formula	space group	case	functional	remark	result
Cu at the Σ5 (210)[001] symmetric tilt grain boundary in fcc Ir	-	substituting for Ir, 1.21 solute atoms per nm²	PBEsol + spin-orbit coupling + Landauer transport	the same calculation in r2SCAN missed its lab check on pure metals' clean boundaries; may not be converged	additional specific resistance due to the solute 0.11 fΩ m²; resistance-area product 0.606 fΩ m²; average reflection probability R 54.2 %; G/A (Landauer) 0.8951 ×10¹⁵ S/m²
oxygen vacancy in amorphous indium–gallium–zinc oxide (In:Ga:Zn atomic ratio 1:1:2)	-	162-atom model no. 6	r2SCAN + transition-state theory	a learned potential made the glass; not checked against measurements	log10 of the defect diffusion coefficient in cm²/s at 100 °C, with the Fermi level at the CBM and trapping at charge 0 -18.1; log10 of the defect diffusion coefficient in cm²/s at 200 °C, with the Fermi level at the CBM and trapping at charge 0 -14.6; log10 of the defect diffusion coefficient in cm²/s at 300 °C, with the Fermi level at the CBM and trapping at charge 0 -12.3; log10 of the defect diffusion coefficient in cm²/s at 400 °C, with the Fermi level at the CBM and trapping at charge 0 -10.7
amorphous InGaZnO₄	-	O atom (bonded to 2 In, 1 Ga and 1 Zn; 2.81 Å from the defect) at an O vacancy holding two H (charge +2; as one H on metal and a hydroxyl; the missing O was bonded to 2 In and 1 Zn; nearest metals In at 2.0 Å, In at 2.3 Å, Zn at 2.7 Å, Ga at 3.4 Å and Ga at 3.6 Å)	r²SCAN	not checked against measurements; a learned potential made the glass; the structure isn't a minimum in HSE06; without the cell's charged background, about 0.2 eV higher per unit of positive charge; with the core hole its sign may differ	O 1s XPS binding energy shift (initial-state approximation) referenced to the mean of all O sites in the defect-free film 0.09 eV; initial-state chemical shift of the O 1s XPS binding energy from the same atom's defect-free value 0.12 eV
diamond cubic Si	Fd-3m	C–Zn defect pair (C_Si–Zn_Si), charge -1, spin 1/2, about Cs symmetry, nucleus: Si with 4 Si at 2.36 to 2.37 Å, 3.88 Å from the atom with the most spin, mean of 2 alike	HSE	the isotropic part lacks core polarization	²⁹Si isotropic hyperfine coupling constant -7.84 MHz; silicon-29 dipolar hyperfine coupling constant (A∥ − A_iso)/2 -2.37 MHz
AlRu	Pm-3m	Ta substituting for Al	r²SCAN	-	partial charge on tantalum from Bader analysis 1.42 e; magnetic moment on the Ta atom 0.0 Bohr magnetons; relaxation volume ΔV_rel 5.3 Å3; nearest Ta–Ru separation 2.62 angstrom; nearest Ta–Al separation 3.00 angstrom
clean GaN(000-1)-2×2 with Ga adatoms	-	neutral In atom on Ga's site, 1.05 nm² cell	r2SCAN+rVV10	-	mean length of the In atom's bonds to the host (in an adatom's place) 2.21 Å; mean In–host bond length d_avg at a site in the second atomic layer 2.17 angstrom; mean length of the In atom's bonds to the host (in the fourth atomic layer) 2.11 Å; mean distance from indium in the sixth atomic layer to its bonded host neighbours 2.11 angstrom
H_i in amorphous Ga₂O₃	-	-	r²SCAN	a learned potential made the glass; the activation energy is too high, to judge by measurements	standard deviation among samples of the long-range migration barrier measured from the deepest site, charge +1 0.14 eV
SiMe3(OH) adsorbed on hydroxylated monoclinic ZrO2(-111), with 4.5 bridging OH per nm²	-	coverage 0.75 per nm², intact	ωB97M-V//r2SCAN+rVV10	not checked against measurements; at best metastable, as a reacted form is lower in r2SCAN+rVV10; a bond of the surface opens	ΔE_ads (negative means binding) -1.46 eV
a-In–Ga–Zn–O with cation ratio In:Ga:Zn = 1:4:1	-	O atom (neighbours Ga at 1.85 Å (which has 3 O), Zn at 1.95 Å (4 O), In at 2.06 Å (6 O); 3.23 Å from the defect) at an O vacancy (charge 0; the missing O was bonded to 3 Ga; nearest metals Ga at 1.4 Å, Ga at 1.6 Å, Ga at 2.1 Å, Ga at 2.8 Å and Ga at 3.4 Å)	r²SCAN	not checked against measurements; a learned potential made the glass; with the core hole its sign may differ	O 1s XPS binding energy shift (initial-state approximation) referenced to the mean of all O sites in the defect-free film -0.94 eV; initial-state chemical shift of the O 1s XPS binding energy from the same atom's defect-free value -0.80 eV
AlNi	Pm-3m	freestanding (110) thin film (t = 1.21 nm), 6 atomic planes, ordered array of 8.6 Cl adatoms per nm² on the upper surface	r²SCAN	-	electronic density of states D(EF) per atom of the conducting material 0.437 states/(eV atom)
process e⁻ + CuCl(PF₃) → CuCl + PF₃⁻ (dissociative attachment, gas phase)	-	-	ωB97M-V//ωB97X-D3(BJ)	not checked against measurements	thermodynamic energy threshold E_thr at 0 K 1.81 eV
Si monovacancy near the SiO₂/Si(001) interface (model 3)	-	site with 4 bonded Si neighbours, 4.8 Å into Si from interface 2	TASK	one site in one model; a nearby site is lower; a lower state of another sort isn't counted; the defect moves or rebonds away from this site; not converged with the cell's size; the same calculation in HSE06 missed its lab check	defect effective U parameter centered on charge state 0 0.43 eV
precursor complex for gas-phase conversion of MoCl₅ and HOSiH₂OSiH₂OH into Mo(OSiH₂OSiH₂OH)Cl₄ and HCl	-	doublet; path: proton relay through the neighboring OH; second reactant: a molecular model of a pair of neighbouring silanols; surface modeled: silica	r2SCAN-D4//ωB97X-D3(BJ)	not checked against measurements	H_rel (298 K, separated reactants as zero) -66.7 kJ mol⁻¹
LaAuCd	P-62m	r2SCAN structure	LAK	-	⟨vF⟩ 4.29 ×10⁵ m/s
Yb-doped antipolar orthorhombic Pbca ZrO₂ with 12.5% Yb on the cation sites and 3.12% charge-compensating O vacancies on the O sites	-	no applied stress, one SQS realization with cell contents Zr₂₈Yb₄O₆₂	GGA-PBEsol	not checked against measurements	pseudocubic short-axis length 5.073 angstrom; intermediate edge length of the pseudocubic cell 5.116 angstrom; maximum pseudocubic lattice parameter 5.242 angstrom
interstitial C near the interface of SiO2 on the polar faces of 4H-SiC	-	0.9 Å into the amorphous SiO2 from interface 2, the C face, (000-1), of 4H-SiC against SiO2, bonded to 2 O + 1 Si at charge +1, bonded to 2 O + 2 Si at charge -2	HISS	one site in one model; one charge is only metastable; includes a wider rearrangement of the stack; the defect moves or rebonds away from this site; the same calculation in HSE06 missed its lab check	ε(+1/0) − E_VBM, 4H-SiC -0.07 eV
4H-SiC	-	Al–vacancy defect pair (Al_Si–Va_C), 4H polytype, C(h) and Si(k) sites, q = 0, S = 1/2, symmetry ~Cs	DD-PBE0 on HSE06 geometries	-	sum of Al atomic spin populations 0.03 electrons; sum of C atomic spin populations 0.26 electrons; sum of Si atomic spin populations 0.72 electrons
porous methylated silica glass (SiCOH) containing two CH3 groups per three Si (modeled by Si₂₇C₁₈O₄₅H₅₄)	-	reaction Si-O + H2 → Si-H + H-O of one molecule with one Si-O bond, average of 3 typical bonds	rev-vdW-DF2 on r2SCAN+rVV10 geometries	the same calculation in r2SCAN+rVV10 missed its lab check on reaction energies; the glass is a bond-switching model	net reaction energy E_rxn (reference: molecule in vacuum and empty glass matrix, negative values favorable) 1.22 eV
adsorbed PF₅ on alpha-cristobalite SiO₂(101), 4.9 single SiOH/nm²	-	adsorbed without dissociation, 0.61/nm²	rev-vdW-DF2//r2SCAN+rVV10	the same calculation in r2SCAN+rVV10 missed its lab check; at best metastable, as a reacted form is lower in r2SCAN+rVV10	ΔE_ads (negative means binding) -0.44 eV
C	Fd-3m	As on C's site next to B on C's site, charge 0, atom: C with 3 C at 1.51 to 1.54 Å and 1 B at 1.55 Å, 1.5 Å from the defect	r2SCAN ΔSCF	such values missed their lab check	C 1s core-level shift relative to the perfect crystal -1.14 eV; initial-state C 1s binding-energy shift with respect to the pristine crystal -1.17 eV; final-state contribution to the C 1s core-level shift relative to the perfect crystal 0.03 eV
CO-covered Mo(321)	-	supercell area of 1.11 nm²	rev-vdW-DF2	the surface itself rearranges; at best metastable in rev-vdW-DF2; a forced packing, past saturation; lies above a mixture of thinner and denser layers in rev-vdW-DF2	φ (coverage 18.9 nm⁻²) 6.37 eV; average QTAIM (Bader) charge per adsorbate at 18.9 nm⁻² -0.48 e
gaseous CH3P(O)OH	-	-	ωB97M-V//ωB97X-D3(BJ)	not checked against measurements	IE_ad 7.46 eV
SiO₂ on unstrained Si₀.₅Ge₀.₅(001)	-	Ge atom (bonded to 2 Si at 2.40 to 2.43 Å and 2 Ge at 2.44 to 2.47 Å; 1.9 Å into the Si0.5Ge0.5 from the interface) in a stack	r2SCAN ΔSCF on HSE06 geometries	atoms' shifts narrowly missed their lab check; one small model of the interface; the alloy is an ordered stand-in	ΔEB(Ge 2p) referenced to the average line position inside the Si₀.₅Ge₀.₅ 0.00 eV
isolated neutral Cl–W atom pair	-	spin treatment: unrestricted, state: lowest found	scalar-relativistic r2SCAN	-	⟨S²⟩ at 0.7 Å 3.76; ⟨S²⟩ at 0.8 Å 3.76; ⟨S²⟩ at 0.9 Å 0.76; ⟨S²⟩ at 1 Å 0.75; ⟨S²⟩ at 1.1 Å 0.76; ⟨S²⟩ at 1.2 Å 0.75
CH₃CH(CH₃)NC(CH₃)O* + O* -> CH₃CH(CH₂)NC(CH₃)O* + OH* on Co (0001)	-	-	harmonic transition-state theory on r2SCAN+rVV10//rev-vdW-DF2	the same calculation in rev-vdW-DF2 missed its lab check on barriers	log10 of the forward reaction rate per site in s⁻¹ at unit coverages and 200 °C -1.3; log10 of the forward reaction rate per site in s⁻¹ at unit coverages and 300 °C 1.2; log10 of the forward reaction rate per site in s⁻¹ at unit coverages and 400 °C 2.9; log10 of the reverse reaction rate per site in s⁻¹ at unit coverages and 300 °C 2.4
regular O atom near the interface of amorphous Al2O3 on ZnO(11-20)	-	0.8 Å into the amorphous Al2O3 from interface 2, total charge +1, reaction: O-H → H on another O, sought towards the channel's middle	HISS + transition-state theory with a kT/h prefactor	one path at one site in one model; the products have a lower arrangement; not checked against measurements	log10(k_rev/s⁻¹) with zero-point energy correction at 125 °C 1.2; log10(k_rev/s⁻¹) with zero-point energy correction at 400 °C 6.2
process IrOF₄(g) + e⁻ → IrOF₃(g) + F⁺(g) + 2e⁻	-	-	PBE0-D3(BJ)//ωB97X-D3(BJ)	not checked against measurements	thermodynamic energy threshold E_thr at 0 K 20.04 eV
atomic I overlayer on the mixed Sc/Si termination of ScSi(010) (axis convention c < a < b)	-	supercell area of 1.16 nm²	RPBE//rev-vdW-DF2	not checked against measurements; the program warned about an electronic state	E_f per adsorbate at 6.0 nm⁻² (average, referenced to I2(g)) -1.82 eV; E_f per adsorbate at 6.9 nm⁻² (average, referenced to I2(g)) -1.67 eV
Al	Fm-3m	free-standing [100] NW (diameter 0.55 nm), 6 atoms per unit cell, T = 300 K, transport along the wire axis	r²SCAN	not checked against measurements; partly reconstructed from the ideal cut	ballistic conductance at E − EF = -0.2 eV 5.00 G₀; ballistic conductance at E − EF = -0.1 eV 5.00 G₀; ballistic conductance at E − EF = +0.1 eV 5.03 G₀; ballistic conductance at E − EF = +0.2 eV 5.55 G₀
a-In–Ga–Zn–O with cation ratio In:Ga:Zn = 4:2:3	-	Zn atom (bonded to 4 O at 1.94 to 2.00 Å), melt-quench model no. 5, without defects	HSE06 on r2SCAN geometries	such values missed their lab check; a learned potential made the glass	nuclear quadrupole coupling constant C_Q of ⁶⁷Zn -16.0 MHz
gaseous SnCl2Br2	-	name: dibromodichlorotin	B2GP-PLYP-D3(BJ)//ωB97X-D3(BJ)	not checked against measurements	IE_v 11.06 eV; IE_ad 10.49 eV; vertical electron affinity EA_v 1.51 eV; adiabatic electron affinity (AEA) 2.58 eV; vertical detachment energy (VDE) of the anion 3.59 eV
transition state of the gas-phase ligand exchange Ir(acac)(CO)2 + SiH2Cl2 → IrH(CO)2 + SiHCl2OC(CH3)(CHC(CH3)(O))	-	singlet path; acac: acetylacetonate	ωB97X-D3(BJ)	-	d(Si–O) of the forming bond 1.97 angstrom; BO_Mayer(Si–O) of the forming bond 0.48